DFT results

When BaSiZn3 (space group R3m) is calculated with PBEsol+SOC (remark: doubtful: it includes the strain energy of another functional's geometry), the E_form is -0.1 eV/atom.
When HfZrP2S2 (space group Imm2) is calculated with PET-MAD-S 1.6 (machine-learned potential), the E_form is -1.5 eV/atom.
We ran vdW-DF-C09 on CdS3Te2Zn4 (space group R3m) (remark: doubtful: it includes the strain energy of another functional's geometry) and found that its E_form is -0.6 eV/atom.
When CoGe4Hf2TiV4 (space group Amm2) is calculated with PET-OMat-S (machine-learned potential), the E_form is -0.4 eV/atom.
When MgO6P3Rb (space group R3) is calculated with MACE-MPA-0 (machine-learned potential), the E_form is -2.0 eV/atom.
We ran PBEsol on InO4ScSr (space group Cmc21) and found that its E_form is -2.7 eV/atom.
We ran PET-OMAD-S (machine-learned potential) on CN4Zr2 (space group P-3m1) and found that its E_form is -1.2 eV/atom.
We ran revTPSS on ScAlNb2O8 (space group P2) (remark: doubtful: it includes the strain energy of another functional's geometry) and found that its E_form is -2.8 eV/atom.